## LuTaN2O (Ima2)
PBEsol results
average electron effective mass: 0.51 m₀

## HgHfCl6 (R-3)
PBEsol results
average electron effective mass: 0.76 m₀

## YBa2O3F (P4/nmm, No. 129)
PBEsol results
average electron effective mass: 0.70 m₀

## Na2TeSOF4 (Cm, No. 8)
PBEsol results
average electron effective mass: 0.90 m₀

## Al4PAs3 (Amm2)
optB88-vdW results
average electron effective mass: 0.31 m₀

## Cd3MgSeS3 (Amm2, No. 38)
GLLB-SC results
average electron effective mass: 0.18 m₀

## Na2CdGeS4 (I-42m)
r2SCAN results
average electron effective mass: 0.52 m₀

## LiNa2Sb (P63/mmc, No. 194)
mBEEF results
remark: doubtful
average electron effective mass: 0.18 m₀

## Cu2SrSiS4 (I-42m, No. 121)
HSE06 results
remark: doubtful
average electron effective mass: 0.48 m₀

## MgSiAsP (I212121, No. 24)
optB86b-vdW results
average electron effective mass: 0.35 m₀

## InCd2AgO4 (I-42m, No. 121)
HISS results
average electron effective mass: 0.24 m₀

## PZT 50/50 (Cm, No. 8)
r2SCAN results
remark: doubtful
average electron effective mass: 1.01 m₀